First-principles data

r2SCAN meta-GGA gives a tetragonal HfZr2P(111) slab in P4_2/n a surface formation energy of 1.9 J/m2.

the study of a defect (r²SCAN+rVV10, against HSE06's band edges, with one trapped carrier's self-interaction removed) predicts that Te-site Sb in orthorhombic GaTeI in Pbca has an E_form (mid-gap Fermi level, growth conditions favoring the defect) of 0.39 eV.

r2SCAN meta-GGA predicts that DyRuBeSi in P21/m (remark: 4f levels left out) has a computed band gap of 0.0 eV.

r²SCAN, Reuss's bound at 300 K predicts that LuAP (LuAlO3) has a BR (300 K, r2SCAN) of 212.5 GPa.

r2SCAN meta-GGA gives rhombohedral Ni7Al6Si2 in R-3m a calculated density of 5.78 g/cc, a decomposition energy (negative if stable) of 27 meV/atom, an E_coh of 4.83 eV atom⁻¹ and a N(EF) of 0.38 per eV per atom.

HSE06 hybrid DFT gives rhombohedral BiMg2GaO6 in R3 a computed direct band gap of 3.51 eV, a calculated density of 6.40 g/cc and a decomposition energy (negative if stable) of 34 meV/atom.

r²SCAN+U, scaled to measurement predicts that orthorhombic Mg3HgB6O13 in Cmm2 has a Mn²⁺ emission energy (r2SCAN+U) of 2.38 eV.

r2SCAN meta-GGA gives Ni3Si2 in Pmma an enthalpy of formation of -0.5 eV atom⁻¹. In experiments on Ni3Si2 (Cmc21), the formation enthalpy is -55.5 kcal/mol (298 K).